{"formula": "Sc4YAlN6", "sg": "C2, #5", "xc": "PBE", "frequency of the lowest Γ-point optical mode (negative values denote imaginary frequencies) [cm^-1]": 102.3}
{"formula": "Mg3P2", "sg": "P-3m1", "case": "+0.5% biaxial strain in the (0001) plane", "xc": "PBEsol", "frequency of the lowest Γ-point optical mode (negative values denote imaginary frequencies) [cm^-1]": 159.0, "average electronic part of the relative permittivity": 9.338, "direction-averaged n(0)": 3.056}
{"formula": "InB3Sb4", "sg": "P-43m, #215", "xc": "PET-MAD-S 1.6 (machine-learned potential)", "frequency of the lowest Γ-point optical mode (negative values denote imaginary frequencies) [cm^-1]": 77.25}
{"formula": "MoSn2", "sg": "P6222, #180", "xc": "PBE", "frequency of the lowest Γ-point optical mode (negative values denote imaginary frequencies) [cm^-1]": 81.56}
{"formula": "Ta4Nb3C7", "sg": "R3m", "xc": "PET-OMat-S (machine-learned potential)", "frequency of the lowest Γ-point optical mode (negative values denote imaginary frequencies) [cm^-1]": 63.77}
{"formula": "L10 FePt", "sg": "P4/mmm", "case": "+1.6% biaxial strain in the (001) plane", "xc": "SevenNet-0 (machine-learned potential)", "frequency of the lowest Γ-point optical mode (negative values denote imaginary frequencies) [cm^-1]": 101.9}
{"formula": "InGa2NAs2", "sg": "P3m1", "xc": "PBE", "frequency of the lowest Γ-point optical mode (negative values denote imaginary frequencies) [cm^-1]": 40.71}
{"formula": "MoMnHgAl9", "sg": "P-6m2", "xc": "MACE-MPA-0 (machine-learned potential)", "frequency of the lowest Γ-point optical mode (negative values denote imaginary frequencies) [cm^-1]": -45.12}
{"formula": "Mg2CdZnO4", "sg": "P4/mmm, #123", "case": "-1.5% biaxial strain in the (100) plane, other dimensions held", "xc": "PBE", "frequency of the lowest Γ-point optical mode (negative values denote imaginary frequencies) [cm^-1]": 113.5}
{"formula": "MoSi2-type TaNi2", "case": "+1.5% biaxial strain in the (100) plane", "xc": "EAM (force field)", "frequency of the lowest Γ-point optical mode (negative values denote imaginary frequencies) [cm^-1]": 161.8}
{"formula": "TaPbSe2", "sg": "P-6m2, #187", "xc": "r2SCAN", "frequency of the lowest Γ-point optical mode (negative values denote imaginary frequencies) [cm^-1]": 21.89}
{"formula": "PtS2", "case": "sheet", "xc": "rSCAN", "frequency of the lowest Γ-point optical mode (negative values denote imaginary frequencies) [cm^-1]": 297.6}
{"formula": "Al6InN7", "sg": "R-3m, #166", "xc": "PET-OMat-S (machine-learned potential)", "frequency of the lowest Γ-point optical mode (negative values denote imaginary frequencies) [cm^-1]": 93.42}
{"formula": "Lu2Zr3Al3", "sg": "Amm2", "xc": "SevenNet-0 (machine-learned potential)", "remark": "doubtful: it relaxed to a cell whose proportions differ from the given one's by over 8%", "frequency of the lowest Γ-point optical mode (negative values denote imaginary frequencies) [cm^-1]": 36.69}
{"formula": "SnSi2", "sg": "I-4m2, #119", "case": "-0.8% biaxial strain in the (110) plane", "xc": "GFN1-xTB (tight binding)", "frequency of the lowest Γ-point optical mode (negative values denote imaginary frequencies) [cm^-1]": 32.13}
{"formula": "CuPt-ordered Ga2PAs", "sg": "R3m", "case": "+0.75% biaxial strain in the (0001) plane", "xc": "PET-MAD-S 1.6 (machine-learned potential)", "frequency of the lowest Γ-point optical mode (negative values denote imaginary frequencies) [cm^-1]": 70.92}
{"formula": "BaTiInSi2", "sg": "Cmmm, #65", "xc": "PET-OMat-S (machine-learned potential)", "frequency of the lowest Γ-point optical mode (negative values denote imaginary frequencies) [cm^-1]": -32.41}
{"formula": "Ga3InN4", "sg": "I4/mmm, #139", "xc": "MACE-MPA-0 (machine-learned potential)", "frequency of the lowest Γ-point optical mode (negative values denote imaginary frequencies) [cm^-1]": -150.1}
{"formula": "GeBi2Se2Te2", "sg": "Imm2, #44", "xc": "PET-OMat-S (machine-learned potential)", "frequency of the lowest Γ-point optical mode (negative values denote imaginary frequencies) [cm^-1]": -89.48}
{"formula": "Mg2Zn3SeTe4", "sg": "R3m, #160", "xc": "PET-OMAD-S+D3(BJ) (machine-learned potential)", "frequency of the lowest Γ-point optical mode (negative values denote imaginary frequencies) [cm^-1]": 23.66}
{"formula": "Ir2RhCoAl4", "sg": "P4/mmm, #123", "xc": "SevenNet-l3i5 (machine-learned potential)", "frequency of the lowest Γ-point optical mode (negative values denote imaginary frequencies) [cm^-1]": 90.53}
{"formula": "A7 Sb", "case": "-2% biaxial strain in the (0001) plane", "xc": "LDA", "frequency of the lowest Γ-point optical mode (negative values denote imaginary frequencies) [cm^-1]": 114.2}
{"formula": "InN", "case": "+0.75% shear strain between [11-20] and [0001]", "xc": "PET-OMAD-S (machine-learned potential)", "frequency of the lowest Γ-point optical mode (negative values denote imaginary frequencies) [cm^-1]": 78.45}
{"formula": "Hg5S3Se2", "sg": "R3m, #160", "xc": "Stillinger-Weber (force field)", "frequency of the lowest Γ-point optical mode (negative values denote imaginary frequencies) [cm^-1]": 28.16}
{"formula": "Na4Au2CS", "sg": "Amm2, #38", "xc": "PET-OMAD-S (machine-learned potential)", "frequency of the lowest Γ-point optical mode (negative values denote imaginary frequencies) [cm^-1]": 29.68}
{"formula": "SnGe5C2", "sg": "P3m1, #156", "xc": "GFN1-xTB (tight binding)", "frequency of the lowest Γ-point optical mode (negative values denote imaginary frequencies) [cm^-1]": -482.0}
{"formula": "HfSn3O8", "sg": "Cmmm", "xc": "PBE", "frequency of the lowest Γ-point optical mode (negative values denote imaginary frequencies) [cm^-1]": 99.11, "average electronic part of the relative permittivity": 4.597, "direction-averaged n(0)": 2.144}
{"formula": "Hf2ZrTiO8", "sg": "P-42m, #111", "xc": "LDA", "frequency of the lowest Γ-point optical mode (negative values denote imaginary frequencies) [cm^-1]": 109.9, "average electronic part of the relative permittivity": 5.670, "direction-averaged n(0)": 2.381, "birefringence Δn (n_e − n_o)": -0.002}
{"formula": "HfTa3C4", "sg": "Pm-3m, #221", "case": "at 2.5 GPa", "xc": "r2SCAN", "frequency of the lowest Γ-point optical mode (negative values denote imaginary frequencies) [cm^-1]": 151.5}
{"formula": "CuAsBr4", "sg": "C2/m, #12", "case": "at 0.5 GPa", "xc": "MACE-MPA-0+D3(BJ) (machine-learned potential)", "frequency of the lowest Γ-point optical mode (negative values denote imaginary frequencies) [cm^-1]": -38.04}
{"formula": "Al2NP", "sg": "R3m, #160", "case": "+1% uniaxial strain along [11-20]", "xc": "PBE+D3(BJ)", "frequency of the lowest Γ-point optical mode (negative values denote imaginary frequencies) [cm^-1]": 148.9}
{"formula": "Zn4SeTe3", "sg": "Pm, #6", "xc": "r2SCAN", "frequency of the lowest Γ-point optical mode (negative values denote imaginary frequencies) [cm^-1]": 43.88, "average electronic part of the relative permittivity": 7.394, "direction-averaged n(0)": 2.719}